Calculated properties

[r2SCAN] CoSi (P213), interstitial H, under 1 bar of H2, if no compound forms (remark: not checked against measurements): log₁₀ solubility of H (H/host atomic ratio) at 100 °C = -16.0, log₁₀ solubility of H (H/host atomic ratio) at 400 °C = -10.6, log₁₀ solubility of H (H/host atomic ratio) at 800 °C = -8.1